Computed values

[r2SCAN+rVV10] Ba6Bi2AsP (P2_1/c): mean electron mass = 0.23 electron masses
[DFT-r2SCAN] Na3U2PuN6 (C2/m): mean electron mass = 19.00 electron masses
[DFT-r2SCAN] BaH(OH) (P4/nmm): mean electron mass = 0.53 electron masses
[r2SCAN+U] Ca2CoIrO6 (P-1): mean electron mass = 2.20 electron masses
[r2SCAN+rVV10] ReNClF5 (P2_1/m): mean electron mass = 42.00 electron masses
[DFT-r2SCAN] NaOH (Pbcm): mean electron mass = 0.46 electron masses
[r2SCAN+rVV10] SrPb5Br12 (C2/m): mean electron mass = 0.56 electron masses
[DFT-r2SCAN] SrCaAl4O8 (Imm2): mean electron mass = 0.43 electron masses